Simulation summary

Measurements on undoped TiO2 (phase not stated) find a band gap of 3.04 eV. Ce substituting for Ti in ramsdellite TiO2 [Pnma] (1 in 8) was studied in PBEsol, where its theoretical widest gap near the Fermi level equals 2.200 eV and its theoretical gap between filled and empty levels equals 2.200 eV.
An aluminum atom occupying a thallium lattice site (site 1 of 2) in thallium indium bromide TlInBr3 [R3, #146] (1 out of 6) was studied in LDA, where its theoretical widest gap near the Fermi level equals 1.250 eV and its theoretical gap between filled and empty levels equals 1.250 eV.
the gold copper gallium oxide AuCuGa2O4 [P-6m2, #187] was studied in BEEF-vdW, where its theoretical widest gap near the Fermi level equals 0.259 eV and its theoretical gap between filled and empty levels equals 0.259 eV.
MgO6SiY2 [R-3, #148] was studied in HSE06, where its theoretical widest gap near the Fermi level equals 6.908 eV and its theoretical gap between filled and empty levels equals 6.908 eV.
A neutral vacant silver site in silver vanadium selenide Ag3VSe4 [P-43m, #215] (32-atom supercell) was studied in PBEsol, where its theoretical widest gap near the Fermi level equals 0.526 eV and its theoretical gap between filled and empty levels equals 0.000 eV.
Cu2GeHgS3Se [Cm, #8] was studied in HSE06, where its theoretical widest gap near the Fermi level equals 1.023 eV and its theoretical gap between filled and empty levels equals 1.023 eV.
Within HSE06, a neutral vacant rubidium site in rubidium magnesium manganese fluoride Rb2MgMnF6 [P4/mmm, #123] (30-atom supercell) (remark: not the ground state) is found to have a theoretical widest gap near the Fermi level of 3.303 eV, a theoretical gap between filled and empty levels of 0.606 eV, a net spin moment of the cell of 14 μB and a largest spin moment on one atom of 4.346 μB.
Within HSE06, Ge2HfO8Zr [Pm, #6] is found to have a theoretical widest gap near the Fermi level of 3.902 eV and a theoretical gap between filled and empty levels of 3.902 eV.
Cd2SeTe [Pmm2, #25] was studied in RS-DDH, where its theoretical widest gap near the Fermi level equals 1.321 eV and its theoretical gap between filled and empty levels equals 1.321 eV.
Within HSE06, the yttrium aluminum oxide Y3AlO6 [Cmc2_1, #36] is found to have a theoretical widest gap near the Fermi level of 6.105 eV and a theoretical gap between filled and empty levels of 6.105 eV.
In experiments on undoped CdP2 (phase not stated), the band gap is 2.02 eV. A magnesium atom occupying a cadmium lattice site in α-CdP2 (1 out of 8) was studied in HSE06, where its theoretical widest gap near the Fermi level equals 2.084 eV and its theoretical gap between filled and empty levels equals 2.084 eV.
In the lab, Ga0.5In0.5As (alloy) shows a band gap of 0.8 eV (polycrystal, 100 K, direct, n = 5e16 to 2.5e18 cm-3, photoconductivity). A neutral indium-on-gallium antisite in indium gallium arsenide InGaAs2 [P-4m2, #115] (32-atom supercell) was studied in r2SCAN+SOC, where its theoretical widest gap near the Fermi level equals 0.275 eV and its theoretical gap between filled and empty levels equals 0.275 eV.